{"compound": "gas-phase reaction Si(NHtBu)4 → Si(NH2)(NHtBu)3 + Me2C=CH2", "method": "ωB97M-V//PBE0-D3(BJ)", "remark": "not checked against measurements", "ΔH‡_298K for a single step [kJ/mol]": 277.2, "ΔG^‡ for one step at 298 K, 1 bar [kJ/mol]": 278, "ΔG^‡ for one step at 500 K, 1 bar [kJ/mol]": 279, "ΔG^‡ for one step at 700 K, 1 bar [kJ/mol]": 280}
{"compound": "Fe + Sr system (two neutral atoms in free space)", "system": "pair energy minus the sum of the isolated-atom energies, lowest state found", "method": "scalar-relativistic LDA", "remark": "not checked against measurements", "pair interaction energy at an interatomic distance of 0.25 Å [eV]": 10103.4, "pair interaction energy at an interatomic distance of 0.3 Å [eV]": 6696.7, "pair interaction energy at an interatomic distance of 0.35 Å [eV]": 4437.8, "pair interaction energy at an interatomic distance of 0.4 Å [eV]": 3058.3, "pair interaction energy at an interatomic distance of 0.45 Å [eV]": 2192.5, "pair interaction energy at an interatomic distance of 0.5 Å [eV]": 1605.1}
{"compound": "single Zn dopant replacing a host atom 3.7 Å under the Cu(110) surface", "method": "r²SCAN+rVV10 on rescaled rev-vdW-DF2 geometries", "remark": "the same calculation in rev-vdW-DF2 missed its lab check on pure metals", "reaction energy ΔE for host + Zn(s) → Zn-substituted host + Cu(s) [eV]": -0.24}
{"compound": "gaseous InH3(PMe3)", "system": "name: trihydrido(trimethylphosphine)indium", "method": "ωB97X-D3(BJ)", "zero point energy (ZPE) [eV]": 3.622}
{"compound": "GaAs (F-43m) with Te replacing 1.56% of the As atoms (3.4×10²⁰ cm⁻³)", "system": "periodic neutral impurities, r2SCAN lattice of the undoped host, spin-orbit coupling neglected", "method": "r2SCAN meta-GGA", "remark": "not checked against measurements", "ΔEV on doping (host-core aligned) [eV]": -0.027, "retained spectral weight at the valence band maximum (VBM) [%]": 99, "Te share of the VB edge [%]": 1.2, "change in CBM energy due to doping, with the host atom cores as reference [eV]": -0.014, "spectral weight retained by the conduction band edge [%]": 99, "projection of the CBM state onto Te [%]": 0.4}
{"compound": "otherwise H-covered Si(001)-2×1", "system": "reaction SiH3Cl(g) → SiH3* + Cl* (dissociative adsorption) at the two atoms of one dimer (bare Si and bare Si), 2.36 nm² cell", "method": "HSE06-D3(BJ)//r²SCAN+rVV10 with a CCSD(T) cluster correction", "remark": "not checked against measurements", "adsorption energy before reaction, E(adsorbed) − E(separated) [eV]": -0.48, "reaction energy from separated reactants to product [eV]": -2.46}
{"compound": "2nd TS for Ge-Si cleavage with OH⁻(aq) as the etching species and the Ge(SiH₃)₂F-SiH₃ cluster standing in for SiGe", "system": "3 further explicit waters, etchant at 1 mol/L, associative path; at this point: Ge-Si breaks", "method": "B3LYP-D4/C-PCM", "distance between the central Ge and the leaving Si [angstrom]": 3.129, "imaginary frequency magnitude [cm^-1]": 137}
{"compound": "gas-phase electron-impact dissociative ionization e + BCl₂(NSi₂H₆) → BCl(NSi₂H₆)⁺ + Cl + 2e", "method": "PBE0-D3(BJ)//ωB97X-D3(BJ)", "remark": "not checked against measurements", "thermochemical reaction threshold ΔE(0 K) [eV]": 11.33}
{"compound": "non-crystalline InGaZnO₄", "system": "O atom (bonded to 3 In and 1 Zn; 2.61 Å from the defect) at an O vacancy (charge 0; the missing O was bonded to 3 In and 1 Ga; nearest metals Ga at 1.4 Å, In at 1.9 Å, In at 2.2 Å, In at 2.6 Å and Ga at 3.4 Å)", "method": "r2SCAN meta-GGA", "remark": "not checked against measurements; a learned potential made the glass; with the core hole its sign may differ", "initial-state oxygen 1s core-electron binding energy minus its mean value in the film without defects [eV]": 0.31, "initial-state ΔBE(O 1s) vs. the same atom without the defect [eV]": 0.19}
{"compound": "free-standing (0001) film of 6 cation layers cut from layered hexagonal (P63/mmc) GaN", "system": "indices in the a, b, c = 3.3, 3.3, 4.7 Å setting, adsorbate-free", "method": "one-shot HSE06 on r²SCAN+rVV10 orbitals and geometries", "remark": "this method missed its lab check; the k-mesh can miss a band edge", "bulk-referenced ionization potential (average of the two surfaces) [eV]": 5.46}
{"compound": "model native oxide of Cu: Cu₂O(100), bridging OH coverage 5.6 per nm²", "system": "reaction O-H* + Hf(NMe2)4 → O-Hf(NMe2)3* + HNMe2 (Hf(NMe2)4 = tetrakis(dimethylamido)hafnium) at a full inhibitor layer of bis(dimethylamino)dimethylsilane (bound by SiMe2(NMe2)2 + H* → SiC4H12N* + C2H7N; 1.4 per nm²), supercell area of 1.43 nm²", "method": "optB88-vdW//r²SCAN+rVV10", "remark": "not checked against measurements", "final-state energy with products adsorbed, relative to reactants at infinite separation [eV]": -1.58, "reaction energy including product desorption, relative to the separated reactants [eV]": -1.03}
{"compound": "single Cu adatom on a coherently strained Ag bilayer on a substrate of W(110)", "method": "RPBE", "remark": "the same calculation in r2SCAN+rVV10 missed its lab check on metal adatoms; the added element's arrangement is assumed", "adatom adsorption energy, E_ads = E(slab+atom) − E(slab) − E(atom) [eV]": -2.141}
{"compound": "Zn-Zr co-doped wurtzite AlN with 8.33% Zn and 8.33% Zr on the cation sites", "system": "(0001) layer biaxially strained by -3%, one quasi-random Al₄₀Zn₄Zr₄N₄₈ structure, one polar domain", "method": "r²SCAN+rVV10", "e33^clamped-ion [C/m2]": -0.70, "ion-relaxation contribution to e33 [C/m2]": 1.93, "clamped-ion C33 [GPa]": 497}
{"compound": "Be + Ar system (two neutral atoms in free space)", "system": "lowest electronic state found, classical scattering, repulsive part of the potential, vs. center-of-mass energy", "method": "scalar-relativistic CCSD(T)", "remark": "not checked against measurements", "σMT(E = 100 eV) [Å²]": 1.98, "σMT(E = 300 eV) [Å²]": 0.896, "σMT(E = 1000 eV) [Å²]": 0.341, "σMT(E = 3000 eV) [Å²]": 0.117}
{"compound": "amorphous SiO₂ film surface with an areal OH density of 4.1/nm²", "system": "reaction O-[C3H9Si]* + HfCl4 → O-HfCl3* + [C3H9Si]Cl at a full inhibitor layer of (dimethylamino)trimethylsilane (bound by SiMe3(NMe2) + H* → SiC3H9* + C2H7N; 2.8 per nm²), less one molecule per cell,, supercell area 1.45 nm², p_gas = 10 Pa", "method": "transition-state theory on ωB97M-V//r²SCAN+rVV10", "remark": "not checked against measurements; one patch of a glass that a learned potential made; the slab has a lower form; with estimated vibrations", "log10 of net reaction events per site per second at 150 °C, disregarding competing reactions": -5.0, "log10 of net reaction events per site per second at 250 °C, disregarding competing reactions": -4.1, "log10 of net reaction events per site per second at 350 °C, disregarding competing reactions": -3.5}
{"compound": "alpha-aluminium oxide", "space_group": "R-3c, no. 167", "system": "carbon atom occupying an aluminum lattice site (C_Al), charge state 0, 1 unpaired spin, C displaced from the lattice site, defect density 1e20 cm⁻³, directional average", "method": "PBEsol (partly with r²SCAN force constants) + T-matrix and Boltzmann transport", "remark": "the same calculation in r2SCAN missed its lab check; leaves out scattering by the defect's spin or reorientation", "reduction in lattice thermal conductivity at 300 K [%]": 16, "additional thermal resistivity at 300 K [m K/kW]": 5.2}